First-principles data

When a two-dimensional crystal of Ga5 In1 S6 is calculated with DFT-LDA (remark: doubtful: the cell and its end members may not have kept one structure), the mixing energy relative to isostructural InS and GaS sheets is 9.576 meV atom⁻¹.
When a two-dimensional crystal of ordered In0.5Ga0.5S is calculated with MS2 (remark: doubtful: the cell and its end members may not have kept one structure), the mixing energy relative to isostructural InS and GaS sheets is 12.71 meV atom⁻¹.